First-principles data

We ran r²SCAN+rVV10 on Ca-doped antipolar orthorhombic Pbca HfO$_{2}$ with 3.12% Ca on the cation sites and 1.56% charge-compensating O vacancies on the O sites (lattice-matched to the polar phase's (001) plane under +3% biaxial strain, own minimum-energy orientation, cation disorder from a single Hf$_{31}$CaO$_{63}$ SQS) and found that its effective CN of Ca is 6.0, its average bond distance of Ca to its bonded neighbors is 2.341 Å, its effective CN of Hf is 6.7, its average bond distance of Hf to its bonded neighbors is 2.147 Å, its effective CN of O is 3.4 and its average bond distance of O to its bonded neighbors is 2.148 Å.

When Ca-doped polar orthorhombic ZrO$_{2}$ (Pca2₁) with Ca on 3.12% of cation sites and charge-compensating vacancies on 1.56% of O sites (lattice-matched to the polar phase's (001) plane under +1% biaxial strain, own minimum-energy orientation, cation disorder from a single Zr$_{31}$CaO$_{63}$ SQS) is calculated with r²SCAN+rVV10, the effective CN of Ca is 5.9, the average bond distance of Ca to its bonded neighbors is 2.307 Å, the effective CN of Zr is 6.6, the average bond distance of Zr to its bonded neighbors is 2.146 Å, the effective CN of O is 3.4 and the average bond distance of O to its bonded neighbors is 2.147 Å.

We ran r²SCAN+rVV10 on tetragonal (P42/nmc) HfO2 with Ca on 3.12% of the cation sites and compensating vacancies on 1.56% of the O sites (stress-free, one quasi-random Hf31CaO63 cell) and found that its effective CN of Ca is 6.6, its average bond distance of Ca to its bonded neighbors is 2.326 Å, its effective CN of Hf is 6.6, its average bond distance of Hf to its bonded neighbors is 2.134 Å, its effective CN of O is 3.3 and its average bond distance of O to its bonded neighbors is 2.137 Å.

When Ca-doped monoclinic Hf$_{0.5}$Zr$_{0.5}$O$_{2}$ (P21/c) with Ca on 3.12% of cation sites and charge-compensating vacancies on 1.56% of O sites (lattice-matched to the polar phase's (001) plane under 0% biaxial strain, own minimum-energy orientation, cation disorder from a single Zr$_{16}$Hf$_{15}$CaO$_{63}$ SQS) is calculated with r²SCAN+rVV10, the effective CN of Ca is 5.9, the average bond distance of Ca to its bonded neighbors is 2.271 Å, the effective CN of Hf is 6.7, the average bond distance of Hf to its bonded neighbors is 2.123 Å, the effective CN of Zr is 6.6 and the average bond distance of Zr to its bonded neighbors is 2.137 Å.

When a perovskite cell of 8 SrTiO$_{3}$ units with 5 of its strontium atoms replaced by calcium (one quasi-random cell, stress-free, space group Pm) is calculated with r²SCAN+rVV10 (remark: not checked against measurements), the effective coordination number (ECN) of calcium is 8.4, the maximum Ca displacement from the ideal position is 0.25 Å, the average length of the bonds to titanium is 1.949 Å, the d$_{min}$ of Ti bonds is 1.887 Å, the effective coordination number (ECN) of titanium is 5.9 and the maximum Ti displacement from the ideal position is 0.09 Å.

We ran r²SCAN+rVV10 on a (110) superlattice of perovskite SrTiO3 and CaZrO3 (1 and 1 cation planes in turn, stress-free, space group Ccc2) (remark: not checked against measurements) and found that its effective coordination number (ECN) of calcium is 6.1, its maximum Ca displacement from the ideal position is 0.59 Å, its average length of the bonds to zirconium is 2.084 Å, its d$_{min}$ of Zr bonds is 2.039 Å, its effective coordination number (ECN) of zirconium is 5.9 and its maximum Zr displacement from the ideal position is 0.12 Å.

We ran r²SCAN+rVV10 on Ca-doped monoclinic Hf$_{0.5}$Zr$_{0.5}$O$_{2}$ (P21/c) with Ca on 3.12% of cation sites and charge-compensating vacancies on 1.56% of O sites (fully relaxed Zr$_{16}$Hf$_{15}$CaO$_{63}$ supercell, one special quasi-random structure) and found that its effective CN of Ca is 5.9, its average bond distance of Ca to its bonded neighbors is 2.270 Å, its effective CN of Hf is 6.7, its average bond distance of Hf to its bonded neighbors is 2.124 Å, its effective CN of Zr is 6.6 and its average bond distance of Zr to its bonded neighbors is 2.138 Å.

We ran r²SCAN+rVV10 on a (111) superlattice of perovskite SrTiO3 and CaHfO3 (1 and 1 cation planes in turn, stress-free, space group Pc) (remark: not checked against measurements) and found that its effective coordination number (ECN) of calcium is 7.3, its maximum Ca displacement from the ideal position is 0.26 Å, its average length of the bonds to hafnium is 2.069 Å, its d$_{min}$ of Hf bonds is 2.062 Å, its effective coordination number (ECN) of hafnium is 6 and its maximum Hf displacement from the ideal position is 0.03 Å.

We ran r²SCAN+rVV10 on O-deficient Ca-doped monoclinic Hf$_{0.5}$Zr$_{0.5}$O$_{2}$ (P21/c), 3.12% of cations replaced by Ca, 1.56% of O sites vacant to balance the dopant and 3.12% more vacant and uncompensated (fully relaxed Zr$_{16}$Hf$_{15}$CaO$_{61}$ supercell, one special quasi-random structure) and found that its effective CN of Ca is 5.9, its average bond distance of Ca to its bonded neighbors is 2.285 Å, its effective CN of Hf is 6.5, its average bond distance of Hf to its bonded neighbors is 2.119 Å, its effective CN of Zr is 6.4 and its average bond distance of Zr to its bonded neighbors is 2.139 Å.

We ran r²SCAN+rVV10 on a (001) superlattice of rock-salt MgO and CaO (1 and 1 cation planes in turn, stress-free, space group P4/mmm) (remark: not checked against measurements) and found that its effective coordination number (ECN) of calcium is 6, its maximum Ca displacement from the ideal position is 0.00 Å and its maximum O displacement from the ideal position is 0.00 Å.